{"compound": "Mo2N", "space_group": "I41/amd", "system": "Zr on Mo's site", "method": "optB86b-vdW on r2SCAN geometries", "remark": "not checked against measurements; the host's order may not be its lowest; the perfect host can distort, which makes this less sure; may not be converged with the cell's size", "defect formation energy of dissolved Zr, chemical potentials fixed by bulk Zr and bulk Mo [eV]": -1.97}
{"compound": "gas-phase abstraction by CH3 from Ru(cymene)(chd), giving Ru(cyclo[C(CH(CH2)(CH3))CHCHC(CH3)CHCH])(chd) and CH4", "system": "chd: 1,3-cyclohexadiene, cymene: p-cymene", "method": "ωB97X-D3(BJ)", "length of the reacting C–H bond in the first reactant [Å]": 1.10, "Mayer's bond order for the reacting carbon-hydrogen bond in the first-listed reactant": 0.97, "first reactant's Hirshfeld charge on ruthenium [e]": 0.32, "C Hirshfeld charge (reaction site, first reactant) [e]": -0.12}
{"compound": "Ag/Re(0001) (single adatom)", "method": "RPBE", "remark": "the same calculation in r2SCAN+rVV10 missed its lab check on barriers", "Ed (hopping, easiest direction) [eV]": 0.090}
{"compound": "reaction Mo(CH2CHCH2)Cp(CO)2* → Mo(cyclo[CCHCHCHCH])(CH2CHCH2)(CO)2* + H* on Mo(321) precovered with 10.8 NH per nm²", "system": "1.67 nm² cell", "method": "harmonic transition-state theory on rev-vdW-DF2", "remark": "this method missed its lab check on clean surfaces' barriers; an adsorbed state may be short-lived; it may split as it lands; the barrier may be far too high, as the top wasn't joined to the reactant; no saddle, as the path falls straight to the products; may be too fast, as any rise to the separated fragments isn't counted", "log10(kf/s⁻¹) at 200 °C": 5.5, "log10(kf/s⁻¹) at 300 °C": 6.5, "log10(kf/s⁻¹) at 400 °C": 7.2}
{"compound": "wurtzite GaN", "space_group": "P6_3mc", "system": "substitutional Ru impurity at the Ga site (Ru_Ga), charge +2, spin 1/2, about Cs symmetry, nucleus: Ga with 4 N at 1.92 to 2.05 Å, 3.24 Å from the atom with the most spin, mean of 2 alike", "method": "r2SCAN on HSE06 geometries", "⁶⁹Ga quadrupolar coupling constant CQ [MHz]": 31.2, "site spin magnetisation (Voronoi-cell integration) [electrons]": 0.012}
{"compound": "interstitial O near the SiO2/Al0.25Ga0.75N interfaces on both polar faces", "system": "0.5 Å into the amorphous SiO2 from interface 2, the N face, (000-1), of Al0.25Ga0.75N against SiO2, bonded to 1 Ga + 1 Si at charge +2, bonded to 1 Ga + 1 Si at charge -2", "method": "HISS", "remark": "one site in one model; shallow levels aren't counted; includes a wider rearrangement of the stack; the defect moves or rebonds away from this site; its depth differs with its charge", "lowest-energy charge state with the Fermi level at the Al0.25Ga0.75N valence band edge [e]": 2, "lowest-energy charge state with the Fermi level at the Al0.25Ga0.75N CBM [e]": -2}
{"compound": "atomic N adsorbed on α-cristobalite SiO2(101) with 4.9 OCH3 per nm²", "system": "coverage 0.61 per nm²", "method": "r2SCAN+rVV10", "remark": "at best metastable, as a reacted form is lower in r2SCAN+rVV10", "slab deformation energy [eV]": 0.01, "E_int between the deformed adsorbate and surface [eV]": -0.10, "dispersion component of the adsorption energy from the nonlocal correlation functional [eV]": -0.08, "zero-point vibrational energy difference upon adsorption [eV]": 0.01}
{"compound": "3C-SiC", "space_group": "F-43m", "system": "substitutional Cl impurity at the C site (Cl_C), charge +2, 1 unpaired electron, no free-carrier scattering, 1e20 defects/cm³", "method": "PBEsol (partly with r2SCAN force constants) + T-matrix and Boltzmann transport", "remark": "the same calculation in r2SCAN missed its lab check on dopants that give free carriers; the defect's scattering is probably a little low; leaves out scattering by the defect's spin or reorientation; from a small supercell, whose images affect the defect strongly", "mode-averaged phonon-defect scattering rate at ν = 2 THz [ns⁻¹]": 0.22, "mode-averaged phonon-defect scattering rate at ν = 3 THz [ns⁻¹]": 1.5, "mode-averaged phonon-defect scattering rate at ν = 4 THz [ns⁻¹]": 8.7, "mode-averaged phonon-defect scattering rate at ν = 6 THz [ns⁻¹]": 270, "mode-averaged phonon-defect scattering rate at ν = 8 THz [ns⁻¹]": 140, "mode-averaged phonon-defect scattering rate at ν = 12 THz [ns⁻¹]": 96}
{"compound": "the aqueous cleavage of the Si-N bond of Si(NH2)3-NH2 (a cluster model of silicon nitride) by OH⁻", "system": "no further explicit waters, etchant at 1 mol/L, associative path", "method": "PBE0-D3(BJ)/SMD//B3LYP-D4", "remark": "this method missed its lab check; the change with temperature is unreliable; with so few waters the barrier may be far off; ωB97M-V's Si-N barriers are far below those from measured etch rates", "per-bond log10 TST rate (rate in s⁻¹) for 1 M etchant at T = 80 °C": 0.2}
{"compound": "Ge(100)-(2×1), with one H on each dimer atom", "system": "Cl atom (in Cl3Si; bonded to Si; one of 3 alike) of the adsorbed product of the step Ge-H* + SiCl4 → Ge-SiCl3* + HCl, coverage 0.78 per nm²", "method": "r2SCAN ΔSCF on r2SCAN+rVV10 geometries", "remark": "its lab check passed, but had no case like this; the product may have lower forms", "Cl 2p3/2 binding energy (referenced to the vacuum level of the adsorbate-free surface, calibrated to one measured line) [eV]": 204.35}
{"compound": "Rh(Me-amd)(CO)2 adsorbed on Rh(111) precovered with 1.9 Me-amd per nm²", "system": "1.57 nm² cell, Me-amd: N,N'-dimethylacetamidinate", "method": "rev-vdW-DF2", "d_max(Rh-C) within the adsorbate [Å]": 1.98, "d_max(C-O) within the adsorbate [Å]": 1.23}
{"compound": "AbC AcB-stacked HfSSe on HfS2, with HfSSe ordered S-Hf-Se from the bottom", "system": "sites lettered from the bottom, anions in capitals, strained to a common lattice", "method": "optB86b-vdW", "remark": "not checked against measurements", "theoretical band gap Eg [eV]": 0.55}
{"compound": "amorphous In-Zn-O with In:Zn = 5:1", "system": "O atom (bonded to 3 In and 1 Zn; 3.67 Å from the defect) at an O vacancy holding one H (charge +1; as H on metal; the missing O was bonded to 3 In; nearest metals In at 1.9 Å, In at 2.0 Å, In at 2.1 Å, Zn at 3.5 Å and In at 3.5 Å)", "method": "HSE06 on r2SCAN geometries", "remark": "such values missed their lab check; a learned potential made the glass", "¹⁷O C_Q [MHz]": 2.19}
{"compound": "short-circuited W(110)/Hf0.5Zr0.5O2(001)/W(110) capacitor with a polar Pca2_1 film", "system": "8 cation planes thick, ordered alloy, bcc W strained to fit the film, abrupt single-domain model, polarization counted from cubic fluorite, with Hf in place of all the outermost cations at its top interface, polarized away from the top interface, planes counted from the interface that the polarization points away from", "method": "r2SCAN+rVV10", "remark": "not checked against measurements", "average Bader charge of the cations in cation plane 1 [e]": 2.45, "average Bader charge of the cations in cation plane 2 [e]": 2.67, "average Bader charge of the cations in cation plane 3 [e]": 2.67, "average Bader charge of the cations in cation plane 4 [e]": 2.67, "average Bader charge of the cations in cation plane 5 [e]": 2.67, "average Bader charge of the cations in cation plane 6 [e]": 2.67}
{"compound": "fluorite CaF2", "system": "N interstitial migration, path: the lowest for long-range travel, charge -1", "method": "r²SCAN", "remark": "a rival form or path lies close; the supercell may bias an open shell's anisotropy; not checked against measurements", "lowest principal value of the migration dipole tensor, P_saddle − ⟨P_ground⟩ with the ground state averaged over its orientations (positive when it dilates the lattice) [eV]": 0.7, "middle principal value of the elastic dipole difference between the transition state and the orientational average of the ground state, positive for expansion [eV]": 3.4, "largest principal value of the saddle-point elastic dipole tensor relative to the orientationally averaged ground-state dipole tensor (positive for lattice expansion) [eV]": 4.4}
{"compound": "Al", "space_group": "Fm-3m", "system": "randomly distributed Mg_Al substitutional defects, 12.0 per 100 lattice sites", "method": "LDA on PBEsol geometries", "density of states at the Fermi level [states/(eV atom)]": 0.40}